{"compound": "B at the Σ13 (510)[001] symmetric tilt grain boundary in bcc Mo", "system": "interstitial, 1.32 solute atoms per nm²", "method": "PBEsol + Landauer transport", "remark": "the same calculation in r2SCAN missed its lab check on pure metals' clean boundaries; may not be converged", "specific resistance added to the clean boundary's [fΩ m²]": -0.027, "specific resistance [fΩ m²]": 0.532, "mean electron reflection probability [%]": 40.4, "Landauer conductance per area [×10¹⁵ S/m²]": 0.7582}
{"compound": "C at the (10-12)[1-210] symmetric tilt grain boundary in hcp Ru", "system": "interstitial occupancy, solute areal density of 5.84×10¹⁴ cm⁻²", "method": "LAK + Landauer transport", "remark": "the same calculation in r2SCAN missed its lab check on pure metals' clean boundaries; may not be converged", "specific resistance added to the clean boundary's [fΩ m²]": 0.062, "specific resistance [fΩ m²]": 0.612, "mean electron reflection probability [%]": 51.7, "Landauer conductance per area [×10¹⁵ S/m²]": 0.8438}
{"compound": "Al at the Σ3 (112) symmetric tilt boundary with a [1-10] tilt axis in fcc copper", "system": "sitting substitutionally on Cu positions, solute excess counted as 6.39 solute atoms per nm²", "method": "LAK + Landauer transport", "remark": "the same calculation in r2SCAN missed its lab check on pure metals' clean boundaries; may not be converged", "specific resistance added to the clean boundary's [fΩ m²]": 0.18, "specific resistance [fΩ m²]": 0.289, "mean electron reflection probability [%]": 24.5, "Landauer conductance per area [×10¹⁵ S/m²]": 0.8496}
{"compound": "interstitial oxygen impurity at the asymmetric Σ75 (3 -4 0)/(2 -11 10) grain boundary with 52.2° misorientation in NiAl (CsCl structure)", "system": "rank 1 among 141 sites, lowest MLIP energy first, solute density 0.81 nm⁻²", "method": "LAK + Landauer transport", "remark": "the same calculation in r2SCAN missed its lab check on pure metals' clean boundaries; may depend on the cell's size; may not be converged", "specific resistance added to the clean boundary's [fΩ m²]": 0.052, "specific resistance [fΩ m²]": 0.830, "mean electron reflection probability (incident from the (3 -4 0) grain) [%]": 45.8, "mean electron reflection probability (incident from the (2 -11 10) grain) [%]": 46.4, "Landauer conductance per area [×10¹⁵ S/m²]": 0.5553}
{"compound": "fcc Rh Σ7(321)[-111] symmetric tilt GB with P solute", "system": "interstitial occupancy, solute areal density of 1.23×10¹⁴ cm⁻²", "method": "PBEsol + Landauer transport", "remark": "the same calculation in r2SCAN missed its lab check on pure metals' clean boundaries; may not be converged", "specific resistance added to the clean boundary's [fΩ m²]": -0.020, "specific resistance [fΩ m²]": 0.487, "mean electron reflection probability [%]": 52.8, "Landauer conductance per area [×10¹⁵ S/m²]": 1.084}
{"compound": "Cu_Ru at the Σ5(310)[001] STGB in RuAl (CsCl structure)", "system": "areal solute density 3.55 atoms/nm²", "method": "PBEsol + Landauer transport", "remark": "the same calculation in r2SCAN missed its lab check on pure metals' clean boundaries; the solute hardly binds there; the solute's site lies off the boundary plane; may not be converged", "specific resistance added to the clean boundary's [fΩ m²]": -0.23, "specific resistance [fΩ m²]": 2.01, "mean electron reflection probability [%]": 72.5, "Landauer conductance per area [×10¹⁵ S/m²]": 0.3607}
{"compound": "B at the Σ5 (310)[001] symmetric tilt grain boundary in fcc Ir", "system": "interstitial, 4.28 solute atoms per nm²", "method": "PBEsol + spin-orbit coupling + Landauer transport", "remark": "the same calculation in r2SCAN missed its lab check on pure metals' clean boundaries; may not be converged", "specific resistance added to the clean boundary's [fΩ m²]": -0.023, "specific resistance [fΩ m²]": 0.803, "mean electron reflection probability [%]": 61.0, "Landauer conductance per area [×10¹⁵ S/m²]": 0.7602}